1. Ca₅MgTe₅S (No. 8): AM05 directional harmonic mean hole mass ⟨1/m_h*⟩⁻¹ 0.388 m₀
2. ordered InP₀.₅As₀.₅ (No. 164), P3̄m1 ordered phase, 12% dissimilar pairs: LDA (remark: doubtful: it includes the strain energy of another functional's geometry) formation enthalpy 0.01 eV per atom